First-principles data

IrCu2 (P-3m1)
functional: PBE
DOS near EF (about ±0.2 eV): 0.697 states/eV per atom
mean Fermi speed: 4.317 10⁵ m/s

ordered PbSe0.25Te0.75 (R3m)
functional: PBEsol
electron effective mass m*: 0.31 m_0